| Compound | Symmetry | System | Functional | Remark | Energy of H2S's fragments side by side in r2SCAN [eV] |
|---|---|---|---|---|---|
| CaPtSi3 | I4mm | (100) surface | r²SCAN | on (100), S next to Ca, H to Si | -1.07 |
| (112) WNi6Al surface | P4/mmm, no. 123 | - | r²SCAN | on (112), S next to Ni and W, H to Ni | -3.28 |
| (102) Cr3Pd13 surface | I4/mmm, no. 139 | - | r²SCAN | on (102), next to Cr and Pd | -1.92 |
| Pt2Cu | Pnma | (102) surface | r²SCAN | on (102), S next to Pt, H to Cu and Pt | -1.79 |
| YPt3P | P4mm | (111) surface | r²SCAN | on the Pt side of (111), S next to Pt and Y, H to Pt | -1.47 |
| (010) YPd6Hg5 surface | Cmmm, no. 65 | - | r²SCAN | on (010), S next to Hg and Pd, H to Pd | -0.47 |
| (0001) Ni2TiSi surface | P63/mmc, no. 194 | - | r²SCAN | on the Ti side of (0001), S next to Ti, H to Ni | -3.43 |